Calculated properties

compound	case	method	remark	direct multiphonon-emission cross section for valence-band hole capture at 300 K, q = +1 [cm²]	direct multiphonon-emission cross section for valence-band hole capture at 150 K, q = +1 [cm²]	direct multiphonon-emission cross section for valence-band hole capture at 450 K, q = +1 [cm²]	nonradiative hole capture coefficient at 300 K, direct multiphonon emission, for a centre initially in charge state +1 [cm³/s]	thermal activation energy of σp near 300 K, hole capture by the defect in charge state +1 [eV]
4H-carborundum	C-site F paired with a missing C atom, C(k) and C(k) sites, total magnetization 1 μ_B (q = +2) and 0 μ_B (q = +1), metastable structure at q = +1	HSE06 + one-dimensional multiphonon theory	such values missed their lab check badly, and real capture can be far faster	9e-21	9.5e-22	3.9e-20	8.2e-14	0.09